DFT results

| crystal | space group | system | functional | remark | result |
|---|---|---|---|---|---|
| Ag adatom on free-standing 1L 1H-MoSe2 with a MoSe6 nanopore (one Mo and all six Se bonded to it absent) | - | - | HSE06+rVV10 on r2SCAN+rVV10 geometries | the same calculation in r2SCAN+rVV10 missed its lab check; the empty opening is metastable | binding energy at the global-minimum site with respect to the free atom, positive if bound 3.71 eV; relative energy of the deepest site (zero: adatom on pristine sheet) -2.98 eV |
| one Pt atom on free-standing monolayer 1H-WSe2 with a vacancy of one W and three of its Se neighbours (cut from the upper face) | - | - | HSE06+rVV10 on r2SCAN+rVV10 geometries | the same calculation in r2SCAN+rVV10 missed its lab check | binding energy at the global-minimum site with respect to the free atom, positive if bound 6.48 eV; relative energy of the deepest site (zero: adatom on pristine sheet) -3.90 eV |
| single Ru adatom on free-standing pristine monolayer h-BN under 6% biaxial tensile strain | - | - | RPBE on r2SCAN+rVV10 geometries | the same calculation in r2SCAN+rVV10 missed its lab check | binding energy at the global-minimum site with respect to the free atom, positive if bound 0.94 eV; relative energy of the permeation transition state (reference: isolated atom) 2.63 eV |
| Pt adatom on free-standing 1L 1H-MoSe2 with a MoSe6 nanopore (one Mo and all six Se bonded to it absent) | - | - | HSE06+rVV10 on r2SCAN+rVV10 geometries | the same calculation in r2SCAN+rVV10 missed its lab check; the empty opening is metastable | binding energy at the global-minimum site with respect to the free atom, positive if bound 6.48 eV; relative energy of the deepest site (zero: adatom on pristine sheet) -3.64 eV |
| cubic Cu | Fm-3m, no. 225 | pair of substitutional titanium (replacing copper) and interstitial oxygen atoms, 108-site supercell | RPBE on rescaled r2SCAN geometries | not checked against measurements | binding energy of the lowest-energy configuration found (positive = attractive) 1.313 eV |
| one Rh atom on free-standing monolayer 1T-ZrS2 with one S vacancy in the upper face | - | - | RPBE on r2SCAN+rVV10 geometries | the same calculation in r2SCAN+rVV10 missed its lab check | binding energy at the global-minimum site with respect to the free atom, positive if bound 4.86 eV; relative energy of the permeation transition state (reference: isolated atom) -2.94 eV; relative energy of the deepest site (zero: adatom on pristine sheet) -0.89 eV; energy change from an adatom on the pristine sheet to the transition state for crossing the sheet 1.03 eV |
| single Cr adatom on free-standing pristine monolayer h-BN under 4% biaxial tensile strain | - | - | rev-vdW-DF2 on r2SCAN+rVV10 geometries | the same calculation in r2SCAN+rVV10 missed its lab check | binding energy at the global-minimum site with respect to the free atom, positive if bound 0.29 eV; relative energy of the permeation transition state (reference: isolated atom) 4.19 eV |
| one Bi atom on free-standing monolayer 1H-MoS2 with two neighbouring S vacancies in the upper face | - | - | rev-vdW-DF2 on r2SCAN+rVV10 geometries | the same calculation in r2SCAN+rVV10 missed its lab check | binding energy at the global-minimum site with respect to the free atom, positive if bound 3.16 eV; relative energy of the permeation transition state (reference: isolated atom) 3.44 eV; relative energy of the deepest site (zero: adatom on pristine sheet) -2.76 eV; energy change from an adatom on the pristine sheet to the transition state for crossing the sheet 3.84 eV |